DFT results

We ran HSE06 hybrid DFT on TiAg2K2Se4 (C222, no. 21) and found that its calculated widest gap near the Fermi level is 2.114 eV and its calculated gap between filled and empty levels is 2.114 eV.
We ran r2SCAN meta-GGA on a Pb4MgS2Se3(11-20) slab (R3m, no. 160) (6.2-Å-thick slab) (remark: doubtful: the cells may differ in a second way, such as a distortion that only some of them made, so their differences needn't come from the stated change) and found that its ionization energy is 4.74 eV.
When Na3Ba3PBi2 (P-62m, no. 189) is calculated with DFT-LDA, the calculated band gap is 0.26 eV.
When a (100)-cut slab of NiRb3O2 (approx. thickness 9 Å, K instead of the outermost Rb) is calculated with DFT (PBEsol), the largest spin moment on one atom is 0.854 μB.
We ran r2SCAN meta-GGA on ordered Pt3Si0.5Ge0.5 (I-42m, no. 121) and found that its volume is 15.0 Å³/atom.
We ran HSE06 hybrid DFT on a neutral Pd interstitial in SnPd2Y (P63/mmc, no. 194) (32-atom supercell, referenced to the pure elements) (remark: doubtful: it includes the strain energy of another functional's geometry) and found that its defect formation energy is -0.46 eV.
We ran DFT (PBEsol) on the (11-20) surface of Cs4RbCuSb2 (R-3m) (12.7 Å film) and found that its electron affinity is 1.70 eV.
We ran HSE06 hybrid DFT on Pb2SO4F2 (C2/c, no. 15) and found that its calculated widest gap near the Fermi level is 5.045 eV and its calculated gap between filled and empty levels is 5.045 eV.
We ran DFT (PBEsol) on Fe5As (Cmmm, no. 65) and found that its lattice constant a is 2.909 Å, its lattice constant b is 11.85 Å, its lattice constant c is 3.894 Å, its density is 8.763 g/cm³, its mean distance to the nearest neighbour is 2.426 Å and its shortest distance between two atoms is 2.422 Å.
We ran rev-vdW-DF2 on a sheet of PtSSe (P-3m1) (1 layer) (remark: doubtful) and found that its ionization energy is 5.83 eV.
We ran r2SCAN meta-GGA on Mg substituting for Li in LiLa2AuO2Se2 (P-4m2) (1 in 4) and found that its substitution energy is 1.55 eV.
When an IrLi4O5(001) slab (I4/m, no. 87) (7.8-Å-thick slab) is calculated with HSE06 hybrid DFT, the calculated band gap is 0.00 eV.
When the (010) surface of Nb3W3Mo2 (Immm) (9.0 Å film) is calculated with PET-OMat-S (machine-learned potential), the surface energy is 2.74 J/m2.
When Al5NiFe4 (P4/mmm, no. 123) is calculated with MACE-MPA-0 (machine-learned potential), the lowest optical phonon at the zone centre (negative if imaginary) is 104.3 cm⁻¹.
We ran BEEF-vdW on a Mg6Si2N(111) slab (Fm-3m, no. 225) (14.6-Å-thick slab) and found that its work function is 4.04 eV.
When AlFe3Si2 (P6/mmm, no. 191) is calculated with DFT (PBEsol), the volume is 13.0 Å³/atom.
We ran r2SCAN+SOC on a GaY2Te(001) slab (Cmcm, no. 63) (6.2-Å-thick slab) and found that its work function is 2.99 eV.
When Pd substituting for Se (site 1 of 2) in γ-InSe (R3m) (12.5% Pd) is calculated with HSE06 hybrid DFT, the calculated widest gap near the Fermi level is 0.517 eV and the calculated gap between filled and empty levels is 0.517 eV. In experiments on undoped InSe (γ, R3m), the band gap is 1.25 eV (single crystal, 298 K, PL peak energy, exfoliated multilayer flake about 20 nm thick, photoluminescence).
We ran DFT (PBEsol) on Zn3Mo (Pm-3m, no. 221) and found that its density of states within about 0.4 eV of the Fermi level is 0.314 states/eV per atom.
We ran DFT (PBEsol) on Cs4Co2SeS3F2 (Cm) and found that its volume is 21.7 Å³/atom.
When a ZnSc2N(001) slab (Cmcm, no. 63) (4.4-Å-thick slab) is calculated with HISS, the density of states within about 0.2 eV of the Fermi level is 0.653 states/eV per atom.
When the (010) surface of CrRu2 (Pnma) (8.0 Å film) is calculated with DFT (PBEsol), the work function is 4.96 eV.
When CaY2Pd (P4/mmm) is calculated with r2SCAN meta-GGA, the lattice constant a is 3.561 Å and the lattice constant c is 9.356 Å.
We ran vdW-DF-cx on a neutral Cs monovacancy (14-fold site) in PtCs2P2 (Cmcm, no. 63) (30-atom supercell) and found that its calculated widest gap near the Fermi level is 1.095 eV and its calculated gap between filled and empty levels is 0.000 eV.